Calculated properties

We ran binary-encounter-Bethe (BEB) theory on G0W0 levels//ωB97X-D3(BJ) on gaseous AuMe3(PMe3) (name: trimethyl(trimethylphosphine)gold) (remark: not checked against measurements) and found that its total electron-impact ionization cross section at 70 eV is 31.4 Å², its total electron-impact ionization cross section at 100 eV is 30.2 Å², its total electron-impact ionization cross section at 200 eV is 23.6 Å², its total electron-impact ionization cross section at 500 eV is 13.7 Å² and its total electron-impact ionization cross section at 1000 eV is 8.27 Å².